Calculated properties

## alpha-Ge3N4
r2SCAN results
lattice thermal conductivity along a at 300 K by the Boltzmann equation in r2SCAN: 38.68 W/(m K)
lattice thermal conductivity along b at 300 K by the Boltzmann equation in r2SCAN: 38.68 W/(m K)
lattice thermal conductivity along c at 300 K by the Boltzmann equation in r2SCAN: 59.13 W/(m K)
free path beyond which half of the heat is carried at 300 K by the Boltzmann equation in r2SCAN: 349.9 nm
mean lattice thermal conductivity with one isotope of each element at 300 K by the Boltzmann equation in r2SCAN: 49.41 W/(m K)
share of the heat-carrying phonons' scattering that is by four-phonon collisions at 300 K by the Boltzmann equation in r2SCAN: 3.0 %